Calculated properties

r2SCAN+U gives SrLaVO4 [I4mm] a bulk modulus divided by modulus of rigidity of 1.82, a P-wave velocity VP of 6.66 km s⁻¹, a transverse elastic wave velocity vt of 3.75 km s⁻¹, an average speed of sound of 4.17 km s⁻¹, a Debye characteristic temperature of 521 K and a κL,min of 1.4 W m-1 K-1. r2SCAN+rVV10 gives Ba13Sn8Si6As22 [I-42m] a bulk modulus divided by modulus of rigidity of 2.01, a P-wave velocity VP of 3.46 km s⁻¹, a transverse elastic wave velocity vt of 1.89 km s⁻¹, an average speed of sound of 2.11 km s⁻¹, a Debye characteristic temperature of 204 K and a κL,min of 0.43 W m-1 K-1. r2SCAN predicts that Zn3Ta2O8 [C2/c] has a bulk modulus divided by modulus of rigidity of 2.91, a P-wave velocity VP of 5.21 km s⁻¹, a transverse elastic wave velocity vt of 2.53 km s⁻¹, an average speed of sound of 2.84 km s⁻¹, a Debye characteristic temperature of 367 K and a κL,min of 1.1 W m-1 K-1. r2SCAN gives YIr4Zn8 [I4/mmm] (remark: metallic, and in good metals electrons carry most of the heat) a bulk modulus divided by modulus of rigidity of 2.25, a P-wave velocity VP of 4.51 km s⁻¹, a transverse elastic wave velocity vt of 2.38 km s⁻¹, an average speed of sound of 2.66 km s⁻¹, a Debye characteristic temperature of 318 K and a κL,min of 0.83 W m-1 K-1. r2SCAN predicts that Bi3InO6 [R-3] has a bulk modulus divided by modulus of rigidity of 2.14, a P-wave velocity VP of 3.66 km s⁻¹, a transverse elastic wave velocity vt of 1.96 km s⁻¹, an average speed of sound of 2.19 km s⁻¹, a Debye characteristic temperature of 256 K and a κL,min of 0.65 W m-1 K-1. r2SCAN+rVV10 gives Cu2CdGeTe2Se2 [Fmm2] a bulk modulus divided by modulus of rigidity of 2.60, a P-wave velocity VP of 3.90 km s⁻¹, a transverse elastic wave velocity vt of 1.97 km s⁻¹, an average speed of sound of 2.20 km s⁻¹, a Debye characteristic temperature of 223 K and a κL,min of 0.50 W m-1 K-1. r2SCAN gives CaHfZrIr2 [I-4m2] (remark: metallic, and in good metals electrons carry most of the heat) a bulk modulus divided by modulus of rigidity of 3.72, a P-wave velocity VP of 4.09 km s⁻¹, a transverse elastic wave velocity vt of 1.82 km s⁻¹, an average speed of sound of 2.05 km s⁻¹, a Debye characteristic temperature of 217 K and a κL,min of 0.54 W m-1 K-1. r2SCAN gives Zr6C2O [Pnnm] (remark: metallic, and in good metals electrons carry most of the heat) a bulk modulus divided by modulus of rigidity of 2.15, a P-wave velocity VP of 6.16 km s⁻¹, a transverse elastic wave velocity vt of 3.30 km s⁻¹, an average speed of sound of 3.69 km s⁻¹, a Debye characteristic temperature of 429 K and a κL,min of 1.1 W m-1 K-1. r2SCAN gives TiAu4Zn3 [P4/mmm] (remark: metallic, and in good metals electrons carry most of the heat) a bulk modulus divided by modulus of rigidity of 5.96, a P-wave velocity VP of 3.55 km s⁻¹, a transverse elastic wave velocity vt of 1.31 km s⁻¹, an average speed of sound of 1.49 km s⁻¹, a Debye characteristic temperature of 176 K and a κL,min of 0.54 W m-1 K-1. r2SCAN gives Pt2SnBi [Pmmn] (remark: metallic, and in good metals electrons carry most of the heat) a bulk modulus divided by modulus of rigidity of 3.48, a P-wave velocity VP of 3.57 km s⁻¹, a transverse elastic wave velocity vt of 1.63 km s⁻¹, an average speed of sound of 1.83 km s⁻¹, a Debye characteristic temperature of 196 K and a κL,min of 0.49 W m-1 K-1. r2SCAN predicts that BaCu3Se3 [Pm-3n] (remark: metallic, and in good metals electrons carry most of the heat) has a bulk modulus divided by modulus of rigidity of 9.23, a P-wave velocity VP of 3.53 km s⁻¹, a transverse elastic wave velocity vt of 1.09 km s⁻¹, an average speed of sound of 1.24 km s⁻¹, a Debye characteristic temperature of 131 K and a κL,min of 0.40 W m-1 K-1. r2SCAN predicts that Rb3PdH5 [P4/mbm] has a bulk modulus divided by modulus of rigidity of 1.98, a P-wave velocity VP of 2.82 km s⁻¹, a transverse elastic wave velocity vt of 1.55 km s⁻¹, an average speed of sound of 1.73 km s⁻¹, a Debye characteristic temperature of 190 K and a κL,min of 0.45 W m-1 K-1.